Relaxed structures from a DFT study of these cases:
- MoCl5 adsorbed on a full inhibitor layer of aniline (bound by aniline → C6H6N* + ½ H2; 3.3 per nm²) on bare Ru(10-10)
- the reaction [C6H6N]* + MoCl5 → Cl* + [C6H6N]MoCl4* at a full inhibitor layer of aniline (bound by aniline → C6H6N* + ½ H2; 3.3 per nm²) on bare Ru(10-10)
- the reaction MoCl5 → MoCl4* + Cl* at a full inhibitor layer of aniline (bound by aniline → C6H6N* + ½ H2; 3.3 per nm²) on bare Ru(10-10)
- MoCl5 adsorbed on a full inhibitor layer of aniline (bound by aniline → C6H6N* + ½ H2; 3.3 per nm²), less one molecule per cell, on bare Ru(10-10)
- the reaction MoCl5 → MoCl4* + Cl* at a full inhibitor layer of aniline (bound by aniline → C6H6N* + ½ H2; 3.3 per nm²), less one molecule per cell, on bare Ru(10-10)

They can include metastable forms and reference structures, such as a clean host or a free molecule. Learned potentials proposed many of the starting structures, and made any amorphous part.

A slab (C18Cl5H18MoN3Ru64, net moment 2.1 μB), relaxed in r2SCAN+rVV10 with the first 32 atoms held:
109
Lattice="10.788 0 0 -5.394 8.5036 0 0 0 27.5" pbc="T T F"
Ru 0 1.063 6
Ru 2.697 1.063 6
Ru 5.394 1.063 6
Ru 8.091 1.063 6
Ru -2.697 5.315 6
Ru 0 5.315 6
Ru 2.697 5.315 6
Ru 5.394 5.315 6
Ru -1.349 3.189 6.779
Ru 1.349 3.189 6.779
Ru 4.046 3.189 6.779
Ru 6.743 3.189 6.779
Ru -4.045 7.441 6.779
Ru -1.348 7.441 6.779
Ru 1.349 7.441 6.779
Ru 4.046 7.441 6.779
Ru 1.349 1.063 8.336
Ru 4.045 1.063 8.336
Ru 6.743 1.063 8.336
Ru 9.44 1.063 8.336
Ru -1.349 5.315 8.336
Ru 1.349 5.315 8.336
Ru 4.046 5.315 8.336
Ru 6.743 5.315 8.336
Ru 0 3.189 9.114
Ru 2.697 3.189 9.114
Ru 5.394 3.189 9.114
Ru 8.091 3.189 9.114
Ru -2.697 7.441 9.114
Ru 0 7.441 9.114
Ru 2.697 7.441 9.114
Ru 5.394 7.441 9.114
Ru 0.012 1.082 10.698
Ru 2.693 1.064 10.715
Ru 5.395 1.056 10.696
Ru 8.093 1.06 10.69
Ru -2.696 5.317 10.7
Ru 0.002 5.316 10.707
Ru 2.689 5.298 10.702
Ru 5.391 5.316 10.693
Ru 6.742 3.186 11.434
Ru -1.35 7.437 11.449
Ru -1.333 3.186 11.478
Ru 1.344 3.193 11.548
Ru 4.03 3.193 11.48
Ru 1.347 7.433 11.459
Ru 4.048 7.442 11.467
Ru -4.037 7.451 11.478
Ru 6.666 1.071 12.935
Ru 6.813 5.294 12.945
Ru 4.01 1.041 12.984
Ru 9.408 1.05 12.974
Ru -1.308 5.329 12.975
Ru 4.084 5.331 12.984
Ru 1.334 1.028 13.09
Ru 1.355 5.374 13.088
Ru 8.053 3.147 13.713
Ru 5.413 3.212 13.706
Ru -2.662 7.335 13.738
Ru 5.458 7.347 13.722
Ru 2.656 7.532 13.724
Ru -0.032 3.225 13.839
Ru 2.715 3.16 13.829
Ru -0.046 7.552 13.796
N 0.613 0.366 14.979
N 2.076 6.025 14.982
C 8.999 0.874 15.098
C 4.46 5.466 15.136
C -0.409 1.269 15.271
C 3.072 5.1 15.279
C 8.003 1.888 15.46
C 5.418 4.411 15.478
H -2.289 6.296 15.469
H 3.403 8.366 15.53
H 4.669 6.468 15.571
H 1.305 0.27 15.721
H 1.38 6.131 15.722
H 7.045 1.496 15.765
C 4.99 3.093 15.838
H 6.384 4.762 15.8
N -0.078 7.729 15.764
C -0.051 2.496 15.881
C 8.388 3.203 15.863
C 2.672 3.88 15.871
C 3.579 2.808 15.96
C -1.002 3.531 15.976
C -2.367 7.126 16.213
H 0.768 8.023 16.258
H 3.276 1.89 16.45
H 0.888 2.506 16.408
H 5.663 2.45 16.39
H 7.7 3.809 16.437
H 1.712 3.896 16.351
H -0.726 4.461 16.456
C -1.167 7.781 16.583
H 6.42 6.609 16.838
C -3.469 7.163 17.078
Cl 2.832 7.787 17.797
C -1.122 8.467 17.815
H 5.202 0.434 18.118
Cl 0.67 5.403 18.313
C -3.429 7.892 18.254
Cl 4.724 5.19 18.538
C 3.153 0.034 18.621
H -4.298 7.921 18.9
Mo 2.685 5.833 19.324
H 3.2 0.589 19.551
Cl 2.503 3.875 20.562
Cl 2.679 7.23 21.068

A slab (C18Cl5H18MoN3Ru64, net moment 2.1 μB), relaxed in r2SCAN+rVV10 with the first 32 atoms held:
109
Lattice="10.788 0 0 -5.394 8.5036 0 0 0 27.5" pbc="T T F"
Ru 0 1.063 6
Ru 2.697 1.063 6
Ru 5.394 1.063 6
Ru 8.091 1.063 6
Ru -2.697 5.315 6
Ru 0 5.315 6
Ru 2.697 5.315 6
Ru 5.394 5.315 6
Ru -1.349 3.189 6.779
Ru 1.349 3.189 6.779
Ru 4.046 3.189 6.779
Ru 6.743 3.189 6.779
Ru -4.045 7.441 6.779
Ru -1.348 7.441 6.779
Ru 1.349 7.441 6.779
Ru 4.046 7.441 6.779
Ru 1.349 1.063 8.336
Ru 4.045 1.063 8.336
Ru 6.743 1.063 8.336
Ru 9.44 1.063 8.336
Ru -1.349 5.315 8.336
Ru 1.349 5.315 8.336
Ru 4.046 5.315 8.336
Ru 6.743 5.315 8.336
Ru 0 3.189 9.114
Ru 2.697 3.189 9.114
Ru 5.394 3.189 9.114
Ru 8.091 3.189 9.114
Ru -2.697 7.441 9.114
Ru 0 7.441 9.114
Ru 2.697 7.441 9.114
Ru 5.394 7.441 9.114
Ru 0.012 1.083 10.698
Ru 2.694 1.065 10.715
Ru 5.395 1.056 10.696
Ru 8.094 1.06 10.69
Ru -2.696 5.317 10.7
Ru 0.003 5.317 10.707
Ru 2.689 5.298 10.702
Ru 5.391 5.316 10.693
Ru 6.742 3.185 11.434
Ru -1.351 7.437 11.448
Ru -1.333 3.185 11.477
Ru 1.344 3.192 11.548
Ru 4.031 3.193 11.481
Ru 1.346 7.433 11.458
Ru 4.048 7.441 11.468
Ru -4.037 7.45 11.477
Ru 6.665 1.071 12.936
Ru 6.813 5.293 12.946
Ru 4.01 1.042 12.983
Ru 9.409 1.05 12.976
Ru -1.308 5.329 12.974
Ru 4.084 5.33 12.985
Ru 1.334 1.027 13.089
Ru 1.355 5.374 13.087
Ru 8.054 3.148 13.712
Ru 5.414 3.212 13.707
Ru -2.662 7.335 13.737
Ru 5.459 7.346 13.722
Ru 2.656 7.534 13.722
Ru -0.032 3.226 13.836
Ru 2.715 3.161 13.828
Ru -0.047 7.55 13.796
N 0.614 0.363 14.978
N 2.076 6.028 14.98
C 9 0.876 15.102
C 4.462 5.467 15.134
C -0.407 1.267 15.272
C 3.073 5.103 15.277
C 8.008 1.894 15.462
C 5.418 4.41 15.478
H -2.295 6.299 15.477
H 3.401 8.369 15.535
H 4.672 6.469 15.568
H 1.306 0.267 15.72
H 1.382 6.135 15.721
H 7.05 1.506 15.772
C 4.986 3.094 15.84
H 6.384 4.76 15.803
N -0.079 7.727 15.762
C -0.044 2.494 15.876
C 8.399 3.21 15.861
C 2.671 3.885 15.869
C 3.576 2.813 15.966
C -0.991 3.531 15.979
C -2.367 7.13 16.22
H 1.71 3.904 16.348
H 0.769 8.019 16.256
H 5.659 2.448 16.389
H 0.9 2.502 16.393
H 7.713 3.821 16.43
H 3.272 1.897 16.457
H -0.711 4.46 16.459
C -1.165 7.784 16.584
H 6.417 6.624 16.851
C -3.469 7.177 17.085
Cl 2.786 7.809 17.797
C -1.117 8.477 17.811
H 5.21 0.443 18.109
Cl 0.657 5.397 18.335
C -3.426 7.915 18.256
Cl 4.702 5.227 18.535
C 3.16 0.054 18.618
H -4.293 7.952 18.903
Mo 2.667 5.862 19.339
H 3.209 0.616 19.543
Cl 2.516 3.921 20.604
Cl 2.655 7.278 21.068

A slab (C18Cl5H18MoN3Ru64, net moment 1.7 μB), relaxed in r2SCAN+rVV10 with the first 32 atoms held:
109
Lattice="10.788 0 0 -5.394 8.5036 0 0 0 27.5" pbc="T T F"
Ru 0 1.063 6
Ru 2.697 1.063 6
Ru 5.394 1.063 6
Ru 8.091 1.063 6
Ru -2.697 5.315 6
Ru 0 5.315 6
Ru 2.697 5.315 6
Ru 5.394 5.315 6
Ru -1.349 3.189 6.779
Ru 1.349 3.189 6.779
Ru 4.046 3.189 6.779
Ru 6.743 3.189 6.779
Ru -4.045 7.441 6.779
Ru -1.348 7.441 6.779
Ru 1.349 7.441 6.779
Ru 4.046 7.441 6.779
Ru 1.349 1.063 8.336
Ru 4.045 1.063 8.336
Ru 6.743 1.063 8.336
Ru 9.44 1.063 8.336
Ru -1.349 5.315 8.336
Ru 1.349 5.315 8.336
Ru 4.046 5.315 8.336
Ru 6.743 5.315 8.336
Ru 0 3.189 9.114
Ru 2.697 3.189 9.114
Ru 5.394 3.189 9.114
Ru 8.091 3.189 9.114
Ru -2.697 7.441 9.114
Ru 0 7.441 9.114
Ru 2.697 7.441 9.114
Ru 5.394 7.441 9.114
Ru -0.006 1.069 10.702
Ru 2.702 1.063 10.691
Ru 5.388 1.059 10.704
Ru 8.092 1.063 10.717
Ru -2.7 5.305 10.688
Ru 0.013 5.313 10.697
Ru 2.692 5.312 10.704
Ru 5.393 5.315 10.695
Ru -4.06 7.457 11.448
Ru -1.338 3.174 11.479
Ru 1.36 3.179 11.504
Ru 4.031 3.218 11.488
Ru 6.744 3.181 11.452
Ru -1.349 7.439 11.452
Ru 1.348 7.438 11.458
Ru 4.034 7.443 11.516
Ru 4.005 1.084 12.927
Ru 6.796 5.311 12.926
Ru 1.377 1.042 13.048
Ru 6.696 1.062 12.972
Ru 9.387 1.051 13.02
Ru -1.312 5.306 12.961
Ru 1.344 5.338 12.985
Ru 4.086 5.362 13.047
Ru 5.422 3.216 13.712
Ru 8.116 3.227 13.736
Ru -2.675 7.321 13.669
Ru 0.045 3.203 13.801
Ru 2.738 3.244 13.812
Ru -0.146 7.408 13.805
Ru 2.666 7.43 13.828
Ru 5.445 7.415 13.773
N 0.757 0.456 14.96
Cl 6.469 0.287 15.218
C 9.244 1.226 15.246
C 4.793 5.51 15.209
C -0.133 1.476 15.328
H 3.9 0.406 15.382
N -1.695 7.911 15.379
C 5.636 4.338 15.511
H 5.348 6.451 15.501
C 8.389 2.342 15.646
H 1.445 0.254 15.682
H 8.98 0.252 15.653
C -1.838 3.636 15.781
H 6.645 4.52 15.836
N 2.668 6.559 15.77
C 0.387 2.644 15.909
C 3.616 2.956 15.902
C 5.051 3.089 15.857
C -0.411 3.806 15.886
C 2.85 4.142 15.855
C 3.488 5.442 15.882
H 1.69 6.3 15.92
H 7.497 2.131 16.209
H 1.887 4.178 16.321
H -2.416 4.41 16.254
H -0.041 4.735 16.303
H -3.259 6.058 16.307
H 3.209 2.065 16.374
H 5.643 2.365 16.398
H 1.356 2.585 16.363
C -1.776 7.499 16.727
C -2.622 6.457 17.086
H 4.967 0.507 17.484
Cl 5.361 7.81 17.683
C -1.076 8.18 17.732
Mo 3.377 6.533 17.801
Cl 7.701 0.072 18.271
Cl 1.338 5.472 18.401
C -2.719 6.036 18.402
H 7.383 5.238 18.663
Cl 4.535 4.84 18.867
C -1.179 7.765 19.049
C -1.984 6.682 19.388
H -0.61 8.283 19.81
H -2.054 6.358 20.418

A slab (C18Cl5H18MoN3Ru64, net moment 2 μB), relaxed in r2SCAN+rVV10 with the first 32 atoms held:
109
Lattice="10.788 0 0 -5.394 8.5036 0 0 0 27.5" pbc="T T F"
Ru 0 1.063 6
Ru 2.697 1.063 6
Ru 5.394 1.063 6
Ru 8.091 1.063 6
Ru -2.697 5.315 6
Ru 0 5.315 6
Ru 2.697 5.315 6
Ru 5.394 5.315 6
Ru -1.349 3.189 6.779
Ru 1.349 3.189 6.779
Ru 4.046 3.189 6.779
Ru 6.743 3.189 6.779
Ru -4.045 7.441 6.779
Ru -1.348 7.441 6.779
Ru 1.349 7.441 6.779
Ru 4.046 7.441 6.779
Ru 1.349 1.063 8.336
Ru 4.045 1.063 8.336
Ru 6.743 1.063 8.336
Ru 9.44 1.063 8.336
Ru -1.349 5.315 8.336
Ru 1.349 5.315 8.336
Ru 4.046 5.315 8.336
Ru 6.743 5.315 8.336
Ru 0 3.189 9.114
Ru 2.697 3.189 9.114
Ru 5.394 3.189 9.114
Ru 8.091 3.189 9.114
Ru -2.697 7.441 9.114
Ru 0 7.441 9.114
Ru 2.697 7.441 9.114
Ru 5.394 7.441 9.114
Ru -0.008 1.067 10.697
Ru 2.706 1.065 10.689
Ru 5.392 1.063 10.705
Ru 8.09 1.057 10.717
Ru -2.701 5.303 10.689
Ru 0.017 5.314 10.695
Ru 2.698 5.313 10.719
Ru 5.392 5.313 10.697
Ru -1.346 7.441 11.445
Ru -4.063 7.46 11.443
Ru -1.339 3.179 11.474
Ru 1.361 3.179 11.491
Ru 4.041 3.221 11.49
Ru 6.743 3.183 11.455
Ru 1.343 7.444 11.456
Ru 4.037 7.442 11.521
Ru 4.019 1.077 12.923
Ru 6.781 5.318 12.928
Ru 1.375 1.051 13.036
Ru 6.7 1.051 12.994
Ru 9.386 1.061 13.013
Ru -1.317 5.314 12.954
Ru 1.33 5.345 12.968
Ru 4.06 5.369 13.108
Ru 5.432 3.196 13.716
Ru 8.115 3.235 13.726
Ru -2.673 7.327 13.66
Ru 0.044 3.205 13.787
Ru 2.731 3.189 13.788
Ru -0.145 7.405 13.812
Ru 2.67 7.442 13.827
Ru 5.463 7.438 13.76
N 0.755 0.474 14.952
C 9.248 1.262 15.223
Cl 6.481 0.215 15.32
C -0.127 1.501 15.317
C 4.913 5.472 15.324
H 3.894 0.447 15.353
N -1.732 7.959 15.369
C 3.52 5.376 15.503
H 8.988 0.28 15.602
C 8.39 2.37 15.639
C 5.69 4.264 15.556
H 1.45 0.278 15.668
C 2.865 4.122 15.72
H 5.369 6.428 15.651
C 5.055 3.02 15.848
C -1.832 3.663 15.77
H 1.785 6.232 15.845
N 2.766 6.52 15.774
C 0.394 2.668 15.898
C 3.62 2.927 15.866
C -0.404 3.828 15.86
H 6.7 4.4 15.893
H 7.493 2.154 16.193
H 1.933 4.248 16.242
H -2.394 4.446 16.248
H -3.279 6.062 16.195
H -0.032 4.764 16.257
H 3.179 2.092 16.402
H 5.618 2.263 16.374
H 1.362 2.617 16.355
C -1.934 7.598 16.713
C -2.77 6.531 17.027
H 4.689 0.667 17.543
Cl 5.192 8.088 17.705
Mo 3.081 7.025 17.819
C -1.369 8.343 17.758
Cl 0.953 5.96 18.105
C -3 6.163 18.34
H 7.113 5.344 18.563
Cl 7.603 0.416 18.735
Cl 4.009 5.348 19.036
C -1.616 7.986 19.074
C -2.416 6.889 19.372
H 4.237 0.054 19.87
H -2.599 6.612 20.402

A slab (C18Cl5H18MoN3Ru64, net moment 1.6 μB), relaxed in r2SCAN+rVV10 with the first 32 atoms held:
109
Lattice="10.788 0 0 -5.394 8.5036 0 0 0 27.5" pbc="T T F"
Ru 0 1.063 6
Ru 2.697 1.063 6
Ru 5.394 1.063 6
Ru 8.091 1.063 6
Ru -2.697 5.315 6
Ru 0 5.315 6
Ru 2.697 5.315 6
Ru 5.394 5.315 6
Ru -1.349 3.189 6.779
Ru 1.349 3.189 6.779
Ru 4.046 3.189 6.779
Ru 6.743 3.189 6.779
Ru -4.045 7.441 6.779
Ru -1.348 7.441 6.779
Ru 1.349 7.441 6.779
Ru 4.046 7.441 6.779
Ru 1.349 1.063 8.336
Ru 4.045 1.063 8.336
Ru 6.743 1.063 8.336
Ru 9.44 1.063 8.336
Ru -1.349 5.315 8.336
Ru 1.349 5.315 8.336
Ru 4.046 5.315 8.336
Ru 6.743 5.315 8.336
Ru 0 3.189 9.114
Ru 2.697 3.189 9.114
Ru 5.394 3.189 9.114
Ru 8.091 3.189 9.114
Ru -2.697 7.441 9.114
Ru 0 7.441 9.114
Ru 2.697 7.441 9.114
Ru 5.394 7.441 9.114
Ru 0.009 1.073 10.688
Ru 2.692 1.067 10.703
Ru 5.398 1.055 10.695
Ru 8.089 1.065 10.693
Ru -2.695 5.309 10.705
Ru -0.017 5.315 10.713
Ru 2.695 5.306 10.694
Ru 5.397 5.32 10.702
Ru 6.746 3.19 11.441
Ru -1.326 3.17 11.5
Ru 1.348 3.212 11.511
Ru 4.042 3.199 11.476
Ru -4.05 7.444 11.471
Ru -1.345 7.437 11.459
Ru 1.339 7.423 11.458
Ru 4.045 7.442 11.478
Ru 6.682 1.067 12.933
Ru 9.437 1.016 13.026
Ru 1.343 1.05 12.974
Ru 4.011 1.058 12.954
Ru -1.317 5.331 12.994
Ru 4.099 5.336 12.981
Ru 6.805 5.301 12.957
Ru 1.317 5.35 13.082
Ru 8.075 3.12 13.714
Ru 5.414 3.198 13.712
Ru -2.696 7.493 13.699
Ru 2.653 7.497 13.734
Ru -0.011 3.14 13.808
Ru 2.706 3.17 13.812
Ru 5.44 7.38 13.787
Ru -0.043 7.543 13.803
N 2.03 5.971 14.952
C 8.893 0.761 15.148
C 4.394 5.371 15.146
C 2.999 5.01 15.27
C 7.977 1.869 15.474
C 5.355 4.341 15.516
H 2.98 8.302 15.463
H 5.145 0.802 15.61
H 4.6 6.359 15.576
N -0.163 8.296 15.642
H 1.417 6.175 15.743
Cl -2.776 6.355 15.668
N -5.134 8.255 15.721
H 1.238 0.023 15.832
C 10.192 0.852 15.85
H 6.992 1.573 15.793
C -0.019 2.183 15.832
C 4.912 3.033 15.846
C 8.494 3.127 15.871
C -0.863 3.312 15.901
C 2.582 3.81 15.888
H 6.298 4.698 15.895
C 3.498 2.74 15.952
H 0.963 2.219 16.267
H -0.278 5.817 16.279
H 3.182 1.811 16.413
H 5.595 2.426 16.425
H 1.615 3.794 16.362
H 7.881 3.822 16.43
H -0.491 4.213 16.353
C -0.198 7.823 16.927
C -0.212 6.439 17.159
Cl 2.941 7.243 17.662
Mo 5.023 8.349 17.788
H 5.161 1.25 17.92
C 5.17 0.176 18.047
Cl 1.748 0.82 18.26
Cl 5.953 6.27 18.289
C -0.229 5.914 18.436
H -0.249 4.84 18.587
Cl 9.385 1.572 18.916
C -0.24 8.152 19.323
C -0.237 6.774 19.529
H 5.136 0.321 20.171
H -0.253 6.374 20.535

A slab (C18Cl5H18MoN3Ru64, net moment 2.1 μB), relaxed in r2SCAN+rVV10 with the first 32 atoms held:
109
Lattice="10.788 0 0 -5.394 8.5036 0 0 0 27.5" pbc="T T F"
Ru 0 1.063 6
Ru 2.697 1.063 6
Ru 5.394 1.063 6
Ru 8.091 1.063 6
Ru -2.697 5.315 6
Ru 0 5.315 6
Ru 2.697 5.315 6
Ru 5.394 5.315 6
Ru -1.349 3.189 6.779
Ru 1.349 3.189 6.779
Ru 4.046 3.189 6.779
Ru 6.743 3.189 6.779
Ru -4.045 7.441 6.779
Ru -1.348 7.441 6.779
Ru 1.349 7.441 6.779
Ru 4.046 7.441 6.779
Ru 1.349 1.063 8.336
Ru 4.045 1.063 8.336
Ru 6.743 1.063 8.336
Ru 9.44 1.063 8.336
Ru -1.349 5.315 8.336
Ru 1.349 5.315 8.336
Ru 4.046 5.315 8.336
Ru 6.743 5.315 8.336
Ru 0 3.189 9.114
Ru 2.697 3.189 9.114
Ru 5.394 3.189 9.114
Ru 8.091 3.189 9.114
Ru -2.697 7.441 9.114
Ru 0 7.441 9.114
Ru 2.697 7.441 9.114
Ru 5.394 7.441 9.114
Ru 0.002 1.064 10.702
Ru 2.684 1.062 10.689
Ru 5.4 1.062 10.701
Ru 8.091 1.062 10.693
Ru -2.696 5.312 10.699
Ru -0.007 5.316 10.709
Ru 2.704 5.314 10.701
Ru 5.391 5.314 10.712
Ru 1.353 7.427 11.437
Ru -1.331 3.193 11.459
Ru 1.348 3.215 11.503
Ru 4.045 3.205 11.477
Ru 6.737 3.192 11.461
Ru -4.054 7.431 11.472
Ru -1.348 7.427 11.466
Ru 4.045 7.425 11.516
Ru 4.01 1.063 12.927
Ru 9.424 1.072 12.904
Ru 1.393 1.038 12.96
Ru 6.735 1.069 12.954
Ru -1.29 5.284 12.964
Ru 4.12 5.328 13.015
Ru 6.767 5.323 12.953
Ru 1.347 5.368 13.065
Ru 5.383 3.108 13.741
Ru -0.055 7.521 13.691
Ru -0.015 3.053 13.793
Ru 2.678 3.164 13.777
Ru 8.087 3.15 13.797
Ru -2.611 7.474 13.81
Ru 5.388 7.566 13.834
Ru 2.65 7.531 13.851
N 1.996 5.916 14.99
Cl -2.96 5.384 15.088
C 4.309 5.091 15.215
C 2.882 4.878 15.322
C 10.285 0.269 15.539
C -0.287 1.747 15.541
H 4.66 6.059 15.549
N -1.114 7.868 15.454
H 4.215 0.361 15.616
C 7.997 2.054 15.63
C 7.808 0.596 15.655
C -1.446 2.585 15.729
C 5.164 3.997 15.654
H 1.283 6.043 15.715
C 4.623 2.697 15.814
C 3.537 8.255 15.753
C 3.181 2.533 15.852
C 2.354 3.68 15.861
H -0.544 5.277 15.913
H -3.988 8.413 16.039
H 6.894 0.246 16.126
N -4.895 7.951 16.125
H 0.563 1.992 16.171
H 7.265 2.582 16.235
H 6.064 4.261 16.188
H 2.767 1.62 16.261
H 5.235 1.949 16.306
H -1.333 3.477 16.334
H 1.347 3.672 16.251
H 3.449 7.382 16.393
C -0.759 7.266 16.683
C -0.458 5.901 16.796
H 4.505 0.613 17.783
C -0.623 8.068 17.825
C -0.043 5.363 18.009
H 0.177 4.303 18.089
Mo 5.604 7.601 18.14
Cl 4.007 5.828 18.185
Cl 1.748 0.938 18.412
Cl -3.632 6.175 18.973
C -0.191 7.528 19.026
C 0.102 6.174 19.128
Cl 9.476 0.407 19.219
H -0.095 8.173 19.89
H 0.439 5.752 20.065

A slab (C18H18N3Ru64, net moment 0.3 μB), relaxed in r2SCAN+rVV10 with the first 32 atoms held:
103
Lattice="10.788 0 0 -5.394 8.5036 0 0 0 27.5" pbc="T T F"
Ru 0 1.063 6
Ru 2.697 1.063 6
Ru 5.394 1.063 6
Ru 8.091 1.063 6
Ru -2.697 5.315 6
Ru 0 5.315 6
Ru 2.697 5.315 6
Ru 5.394 5.315 6
Ru -1.349 3.189 6.779
Ru 1.349 3.189 6.779
Ru 4.046 3.189 6.779
Ru 6.743 3.189 6.779
Ru -4.045 7.441 6.779
Ru -1.348 7.441 6.779
Ru 1.349 7.441 6.779
Ru 4.046 7.441 6.779
Ru 1.349 1.063 8.336
Ru 4.045 1.063 8.336
Ru 6.743 1.063 8.336
Ru 9.44 1.063 8.336
Ru -1.349 5.315 8.336
Ru 1.349 5.315 8.336
Ru 4.046 5.315 8.336
Ru 6.743 5.315 8.336
Ru 0 3.189 9.114
Ru 2.697 3.189 9.114
Ru 5.394 3.189 9.114
Ru 8.091 3.189 9.114
Ru -2.697 7.441 9.114
Ru 0 7.441 9.114
Ru 2.697 7.441 9.114
Ru 5.394 7.441 9.114
Ru -0.002 1.059 10.7
Ru 2.682 1.068 10.695
Ru 5.395 1.064 10.703
Ru 8.087 1.06 10.703
Ru -2.701 5.31 10.704
Ru 0.002 5.315 10.701
Ru 2.697 5.311 10.714
Ru 5.389 5.319 10.704
Ru 6.732 3.187 11.448
Ru 1.344 7.425 11.444
Ru -1.335 3.19 11.468
Ru 1.349 3.226 11.513
Ru 4.045 3.221 11.486
Ru -4.053 7.425 11.465
Ru -1.351 7.424 11.466
Ru 4.02 7.424 11.476
Ru 9.451 1.043 12.916
Ru 4.008 1.08 12.925
Ru 1.395 1.042 12.953
Ru 6.718 1.058 12.957
Ru -1.317 5.28 12.989
Ru 6.817 5.305 12.979
Ru 1.347 5.371 13.076
Ru 4.139 5.369 13.055
Ru 5.394 3.15 13.734
Ru 8.08 3.159 13.736
Ru -2.638 7.406 13.711
Ru -0.094 7.515 13.695
Ru -0.039 3.085 13.793
Ru 2.688 3.173 13.807
Ru 5.459 7.528 13.827
Ru 2.636 7.558 13.892
N 1.956 5.933 15.025
C 4.303 5.194 15.264
C 2.881 4.928 15.364
N -1.321 7.851 15.409
H 4.034 0.35 15.552
C 10.255 0.341 15.585
C 7.772 0.606 15.649
C -0.345 1.813 15.561
C 7.942 2.069 15.56
C 5.21 4.102 15.624
H 4.635 6.151 15.646
C -1.521 2.642 15.702
H 1.2 6.003 15.707
C 4.692 2.783 15.821
H -0.982 5.281 15.837
N -4.896 7.983 15.828
C 3.524 8.294 15.793
C 3.248 2.587 15.892
C 2.384 3.711 15.888
H -4.007 8.469 15.926
H 6.86 0.269 16.133
H 7.177 2.611 16.105
H 6.159 4.396 16.061
H 0.515 2.087 16.169
H 2.856 1.662 16.303
H 5.316 2.03 16.292
H -1.453 3.528 16.314
H 1.37 3.681 16.261
H 3.477 7.436 16.453
C -1.054 7.248 16.642
C -0.867 5.865 16.746
H 4.325 0.597 17.749
C -0.92 8.027 17.804
H -0.394 4.213 18.031
C -0.539 5.287 17.965
C -0.594 7.44 19.017
C -0.396 6.067 19.109
H -0.493 8.063 19.898
H -0.138 5.61 20.056

A slab (C12Cl5H12MoN2Ru64, net moment 2.1 μB), relaxed in r2SCAN+rVV10 with the first 32 atoms held:
96
Lattice="10.788 0 0 -5.394 8.5036 0 0 0 27.5" pbc="T T F"
Ru 0 1.063 6
Ru 2.697 1.063 6
Ru 5.394 1.063 6
Ru 8.091 1.063 6
Ru -2.697 5.315 6
Ru 0 5.315 6
Ru 2.697 5.315 6
Ru 5.394 5.315 6
Ru -1.349 3.189 6.779
Ru 1.349 3.189 6.779
Ru 4.046 3.189 6.779
Ru 6.743 3.189 6.779
Ru -4.045 7.441 6.779
Ru -1.348 7.441 6.779
Ru 1.349 7.441 6.779
Ru 4.046 7.441 6.779
Ru 1.349 1.063 8.336
Ru 4.045 1.063 8.336
Ru 6.743 1.063 8.336
Ru 9.44 1.063 8.336
Ru -1.349 5.315 8.336
Ru 1.349 5.315 8.336
Ru 4.046 5.315 8.336
Ru 6.743 5.315 8.336
Ru 0 3.189 9.114
Ru 2.697 3.189 9.114
Ru 5.394 3.189 9.114
Ru 8.091 3.189 9.114
Ru -2.697 7.441 9.114
Ru 0 7.441 9.114
Ru 2.697 7.441 9.114
Ru 5.394 7.441 9.114
Ru 0.002 1.075 10.705
Ru 2.702 1.066 10.709
Ru 5.391 1.069 10.706
Ru 8.098 1.06 10.698
Ru -2.7 5.315 10.699
Ru 0.009 5.313 10.716
Ru 2.692 5.303 10.707
Ru 5.386 5.317 10.702
Ru 6.747 3.185 11.431
Ru -1.343 3.174 11.479
Ru 1.353 3.163 11.507
Ru 4.027 3.202 11.495
Ru -1.352 7.444 11.458
Ru 1.349 7.447 11.46
Ru 4.047 7.444 11.483
Ru -4.04 7.452 11.476
Ru 6.799 5.293 12.938
Ru 9.379 1.042 13.014
Ru 4.006 1.054 12.987
Ru 6.694 1.072 12.952
Ru -1.308 5.312 12.973
Ru 1.321 5.329 12.98
Ru 4.067 5.35 13.029
Ru 1.374 1.04 13.082
Ru 5.422 3.214 13.706
Ru 8.084 3.184 13.729
Ru -2.647 7.326 13.714
Ru 5.446 7.398 13.74
Ru -0.02 7.499 13.698
Ru 2.619 7.484 13.749
Ru 0.001 3.206 13.818
Ru 2.711 3.236 13.821
N 0.692 0.418 14.987
C 9.133 1.057 15.214
C 4.681 5.577 15.188
C -0.257 1.392 15.319
C 5.539 4.425 15.479
C 3.293 5.46 15.524
H 8.894 0.065 15.606
C 8.19 2.111 15.58
H 5.107 6.545 15.556
N 2.53 6.562 15.567
H 1.379 0.253 15.724
C 4.986 3.164 15.845
C 2.735 4.173 15.804
H 6.535 4.68 15.798
C 0.185 2.603 15.896
C 3.551 3.011 15.897
C -2.13 3.428 15.851
C -0.709 3.696 15.925
H 1.6 6.364 15.925
H 7.243 1.781 15.98
Cl 0.051 8.296 16.001
Cl -2.734 6.715 16.077
H 1.765 4.224 16.27
H 3.156 2.127 16.386
H 5.582 2.455 16.401
H 1.157 2.605 16.353
H 8.03 4.121 16.39
H -0.399 4.643 16.35
Mo -1.434 7.998 17.8
Cl 1.976 0.561 18.276
Cl -1.06 6.036 18.86
Cl 5.261 0.909 19.068
